Simulation summary

*Mo(CH2CHCH2) + *O → *Mo(CH2CCH2) + *OH on Mo(321) by harmonic transition-state theory on RPBE//rev-vdW-DF2 → common logarithm of the rate constant of the forward reaction in s⁻¹ per site, at 200 °C and unit coverages -3.1, common logarithm of the rate constant of the forward reaction in s⁻¹ per site, at 300 °C and unit coverages -0.3, common logarithm of the rate constant of the forward reaction in s⁻¹ per site, at 400 °C and unit coverages 1.7, log10 of the reverse rate coefficient in s⁻¹ per surface site at 300 °C, for unit coverages of the reacting species 4.6
ScAl7N8 (Cm), boron interstitial defect, chemically ordered alloy, elemental reservoirs (Δμi = 0 for all species) by HSE06 (remark: a lower state may be missing; not checked against measurements) → defect formation energy E^f for a mid-gap Fermi level 2.75 eV, favored charge state for the Fermi level at the gap center 2 e, formation energy (charge +3, Fermi level at VBM) -5.12 eV, formation energy (charge +2, Fermi level at VBM) -2.63 eV, formation energy (charge +1, Fermi level at VBM) 0.35 eV, formation energy (charge -1, Fermi level at VBM) 9.22 eV